Calculated properties

P solute at the Σ5(310)[001] STGB in bcc Mo, site of lowest segregation energy, one solute atom per 0.78 nm²
functional: DFT (r2SCAN)
r_min(P–Mo) measured from the solute: 2.34 angstrom
P solute charge from Bader analysis: -1.27 e
Voronoi atomic volume of segregated P: 11.9 Å3